Computed values

When Co1 O7 P2 [P-1] is calculated with r2SCAN+U, the K_0 is 80 GPa. We ran r²SCAN on Bi1 O8 Sb1 Sc2 [Cmmm] and found that its pressure coefficient of the band gap dE_g/dP is 33.8 meV/GPa, its calculated hydrostatic deformation potential of the gap (dE_g/dlnV) is -5.91 eV, its calculated direct-gap volume deformation potential a_V is -5.91 eV and its bulk modulus (K) is 175 GPa. When C2H8FN4O4P [Cc] is calculated with HSE06, the calculated direct gap E_g^dir is 6.63 eV and the calculated band gap with SOC is 6.63 eV. We ran r²SCAN on the 99Ru Mössbauer spectrum of Hf3Ru2Au [P4/mmm] and found that its ruthenium isomer shift referenced to metallic ruthenium is -0.04 mm/s, its Ru quadrupole interaction eQV_zz is 0.02 mm/s, its V_zz at the Ru nucleus is 0.29 ×10²¹ V/m² and its asymmetry parameter η of the Ru EFG tensor is 0.00.